{"compound": "one N2 molecule on freestanding O-doped porous monolayer h-BN (one N and the three adjacent atoms removed, O substituting for the 6 rim atoms)", "method": "HSE06-D3(BJ) on r2SCAN+rVV10 geometries", "remark": "r2SCAN+rVV10 missed its lab check on the few such cases measured; partly strain, at r2SCAN+rVV10's lattice constant", "permeation TS energy (gas-phase reference) [eV]": 0.85, "diffusion barrier through the sheet, starting from the physisorption site [eV]": 0.99}
{"compound": "single CO molecule on a suspended graphene membrane with a nanopore left by one missing six-membered ring and 6 nitrogen atoms replacing the rim carbons", "method": "RPBE-D3(0) on r2SCAN+rVV10 geometries", "remark": "r2SCAN+rVV10 missed its lab check on the few such cases measured; partly strain, at r2SCAN+rVV10's lattice constant", "permeation TS energy (gas-phase reference) [eV]": 0.347, "diffusion barrier through the sheet, starting from the physisorption site [eV]": 0.54}
{"compound": "single CH4 molecule on a pristine freestanding hexagonal SiO2 bilayer", "method": "RPBE-D3(0) on r2SCAN+rVV10 geometries", "remark": "r2SCAN+rVV10 missed its lab check on the few such cases measured; partly strain, at r2SCAN+rVV10's lattice constant", "permeation TS energy (gas-phase reference) [eV]": 2.07, "diffusion barrier through the sheet, starting from the physisorption site [eV]": 2.20, "barrier from the energy minimum inside the pore to the highest point along the translocation pathway [eV]": 1.59}
{"compound": "one H2O molecule on free-standing monolayer 1H-MoS2 with two S vacancies, one in each face and as close as they can be", "method": "HSE06-D3(BJ) on r2SCAN+rVV10 geometries", "remark": "r2SCAN+rVV10 missed its lab check on the few such cases measured; one such state, which may not be the lowest", "energy relative to the free gas (dissociated and chemisorbed) [eV]": -2.18}